Simulation summary

Compound	Space group	Functional	Result
technetium germanide Tc3Ge	P63/mmc, #194	r2SCAN	V/N 14.2 Å³/atom
cesium scandium chloride Cs3Sc2Cl9	P-3m1, #164	r2SCAN+rVV10	mass density 3.31 g/cm³; formation energy ΔEcp relative to the most competing phases 18 meV atom⁻¹; cohesive energy of the solid 4.14 eV atom⁻¹